crystal, space group, method, remark, E_form [eV/atom]
Au4K2AsP, "P1, #1", vdW-DF-cx, doubtful: it includes the strain energy of another functional's geometry, -0.09
PdNiPt2Te8, "P-1, #2", HSE, doubtful: it includes the strain energy of another functional's geometry, -0.41